Simulation summary

Formula, Space group, System, Functional, Remark, max. atomic spin moment ms [Bohr magnetons]
trigonal Mo2W2S5Se3, P3m1, "neutral molybdenum-site vacancy (V(Mo)) (site 2 of 2), simulation box of 36 atoms", LDA, -, 0.021
Al11GeH36, C2/m, -, r²SCAN0, doubtful, 0.053